{"compound": "the reaction SiCl4* → SiCl3* + Cl* on Co/Si-terminated CoSi(100) precovered with 3.4 CH2CHCH2 per nm²", "system": "1.17 nm² cell", "method": "RPBE//rev-vdW-DF2", "remark": "the layer rearranges into a higher form than its reference, and a lower one may exist; the reactant is unbound in this method, so this means little", "ETS − EIS, with the adsorbed reactant as initial state [eV]": 1.97}
{"compound": "zinc-blende GaAs", "space_group": "F-43m", "system": "Be on Ga's site next to Te on As's site, charge 0, C3v symmetry, local vibrational mode: the highest of 2, 2-fold degenerate", "method": "r²SCAN", "harmonic frequency [1/cm]": 499, "harmonic wavenumber for a supercell of 64 lattice sites with single-k-point sampling [1/cm]": 509}
{"compound": "bare Rh(111) substrate", "system": "ordered monolayer of the alcohol C10H5F17O (R-OH → RO* + ½ H2, R = 1H,1H,2H,2H-perfluorodecyl), grafting density 2.3 molecules/nm², 1 per simulation cell", "method": "rev-vdW-DF2", "remark": "not checked against measurements", "average reaction energy per adsorbate (uncoated surface and gas as reference, negative = favourable) [eV]": -0.87, "reaction energy per unit area relative to the uncoated surface and gas-phase molecules (negative = favorable) [eV/nm²]": -2.0, "work function of the bare surface [eV]": 5.46}
{"compound": "Co", "space_group": "Fm-3m", "system": "foreign Ag atom on the (111) crystal face, unreconstructed stepped (332) surface, 11.3 Å wide terraces, close-packed B steps with triangular microfacets, one first-layer Co at the step bottom replaced by Ag every 7.3 Å along the step", "method": "RPBE on rescaled PBEsol geometries", "Ag site moment, m(Ag) [μ_B]": 0.0}
{"compound": "Pt(CH3)2(CO)* fragmentation step giving Pt(CH3)2* + CO* on an Pt(111) slab", "method": "harmonic transition-state theory on RPBE//rev-vdW-DF2", "log10 of the forward rate constant in s⁻¹ at 200 °C": 9.7, "log10 of the forward rate constant in s⁻¹ at 300 °C": 10.2, "log10 of the forward rate constant in s⁻¹ at 400 °C": 10.6, "lg(k_rev/s⁻¹) at 300 °C, site-normalised, unit coverages": 7.0}
{"compound": "β-Si3N4(10-10) with 4.5 NH2 and 4.5 NH per nm²", "system": "etch step (*N)SiF3 + HCl(g) → *NH + SiClF3(g) (HCl breaking the last Si-N back bond; once the site has reacted with 2 HF; the site also has a dative bond to *NH2), 1.32 nm² cell", "method": "r2SCAN+rVV10", "zero-point energy correction to the reaction energy from separated reactants to separated products [eV]": 0.06}
{"compound": "oxygen vacancy with incorporated sulfur near the interface between amorphous Al2O3 and the amorphous InGa3Zn2O8 beneath it", "system": "in the amorphous Al2O3, 0.7 Å away from interface 1", "method": "HISS", "remark": "one site in one model; a metastable level in HSE06; the defect moves or rebonds away from this site; includes a wider rearrangement of the stack; an unsure charge correction; its depth differs with its charge; the same calculation in HSE06 missed its lab check", "(+4/+3) charge transition level above the VBM of amorphous InGa3Zn2O8 [eV]": 1.91}
{"compound": "GaSb:Be (F-43m, N_Be = 2.7×10²⁰ cm⁻³, 1.56% of Ga sites)", "system": "periodic dopant array, charge state q = 0, cell fixed to the undoped r2SCAN+rVV10 lattice, no SOC", "method": "TASK on r2SCAN geometries", "remark": "the same calculation in HSE06 missed its lab check", "calculated change in Eg on adding as many holes to the undoped host in jellium [eV]": 0.000, "shift of the absorption edge to higher energy in the dopant-free host with the same number of holes in jellium [eV]": 0.321, "hole effective mass from the plasma frequency (undoped host in jellium, same p) [mₑ]": 0.293, "unscreened intraband plasma energy ħω_p of the undoped host cell charged with an equal number of holes in jellium [eV]": 1.14}
{"compound": "α-quartz SiO2", "space_group": "P3_221", "system": "defect pair of an interstitial Li atom and O-site C (Li_{i}–C_{O}), charge 0, spin 1/2, about C1 symmetry, nucleus: C with 3 Si at 1.83 to 1.86 Å, part of the defect and with the most spin", "method": "HSE06", "¹³C isotropic hyperfine parameter a_iso [MHz]": 62.9, "axial component b of the carbon-13 hyperfine tensor (A∥ = a + 2b) [MHz]": 69.2, "spin-up minus spin-down electron count in the atom's Voronoi cell [electrons]": 0.822, "s-projected spin magnetization within the atom's PAW sphere [electrons]": 0.023, "Np↑ − Np↓ in the atom's PAW sphere [electrons]": 0.383}
{"compound": "zinc-blende GeSi", "system": "Ge-site K (KGe)", "method": "DD-RSH-CAM", "remark": "not converged with the cell's size", "full width at half maximum of the emission band at 300 K for hole capture at charge -1 [eV]": 0.20}
{"compound": "reaction of HF with Ge(SiH3)(OH)2–SiH3 (model compound for SiGe) that cleaves the Ge–Si linkage in aqueous solution", "system": "no additional explicit waters, 1 M etchant, direct pathway without adduct formation", "method": "ωB97M-V/SMD//B3LYP-D4", "remark": "this method missed its lab check; the change with temperature is unreliable; ωB97M-V's barriers for Ge and SiGe are far above those from measured etch rates", "ΔG‡ at 80 °C (maximum rise in G from the reactants or any prior minimum) [kJ mol⁻¹]": 182.0, "log10 of the per-bond transition state theory rate in s⁻¹ at 80 °C in 1 M etchant": -14.0}
{"compound": "Mg1 Se8 Zn7", "space_group": "F-43m", "system": "Mg-site Ge (GeMg), ordered alloy, chemical potentials referenced to the elemental phases", "method": "rev-vdW-DF2 with HSE06 band edges", "remark": "not checked against measurements", "energy of defect formation with the Fermi level at the gap centre [eV]": 2.95, "stable charge state q at midgap EF [e]": 1}
{"compound": "a shorted capacitor of polar (Pca21) ZrO2 (001) between Ti-ended TiN(111) electrodes", "system": "8 cation planes thick, rock-salt TiN strained to fit the film, abrupt single-domain model, polarization counted from cubic fluorite, with 1/2 O added for each outermost cation at its top interface, polarized toward the top interface", "method": "r2SCAN+rVV10", "remark": "not checked against measurements", "normal component of the electric field within the film (negative if directed against the polarisation) [MV/cm]": -3.0}
{"compound": "Al3 Ni2", "space_group": "P-3m1", "system": "Br bound to the Al vacancy, energetically preferred site on the Al sublattice", "method": "PBEsol on rescaled r2SCAN geometries", "remark": "not checked against measurements; the lowest interstitial has a host atom off its site, which may take a high barrier to reach; includes the vacancy's move to another kind of site", "log₁₀(N_vac/N_host) for a trapped Br fraction of 0.5 at T = 100 °C": -45.7, "log₁₀(N_vac/N_host) for a trapped Br fraction of 0.5 at T = 400 °C": -25.5, "log₁₀(N_vac/N_host) for a trapped Br fraction of 0.5 at T = 800 °C": -16.1}
{"compound": "adsorbed F atom on the Si-terminated tetragonal WSi2(112) surface precovered with 16.9 Si atoms/nm²", "system": "supercell area of 1.24 nm²", "method": "optB88-vdW//rev-vdW-DF2", "remark": "the same calculation in rev-vdW-DF2 missed its lab check on clean surfaces; the surface itself rearranges; the layer rearranges into a lower form than its reference; the layer has a lower arrangement that the search missed", "Ead (negative = bound) [eV]": -5.67}
{"compound": "non-crystalline In–Ga–Zn oxide with [In]:[Ga]:[Zn] = 2:1:2", "system": "O atom (neighbours Ga at 1.89 Å (which has 4 O), Zn at 1.97 Å (4 O), Zn at 2.01 Å (4 O), In at 2.25 Å (6 O); 3.89 Å from the defect) at an O vacancy (charge +2; the missing O was bonded to 1 In, 1 Ga and 1 Zn; nearest metals Zn at 2.7 Å, Zn at 2.7 Å, Ga at 2.8 Å, In at 3.1 Å and Ga at 3.6 Å), broadening width 1 eV, energies corrected to reproduce the experimental peak in ZnO", "method": "LAK with a full core hole on r2SCAN geometries", "remark": "such values missed their lab check; a learned potential made the glass; includes a lasting rearrangement of the glass", "O K-edge absorption onset at a cross section of 0.25 Mb [eV]": 532.33, "O K-edge XAS centroid (528–548 eV) [eV]": 538.37, "O K-edge XAS peak position (1st of 2 peaks) [eV]": 535.1, "position of the 2nd of 2 oxygen K-edge absorption peaks [eV]": 539.0}